* half-Heusler SnAuSc (F-43m), share: 10: HSE06 with 10% exact exchange band gap by HSE06 with 10% exact exchange 0.21 eV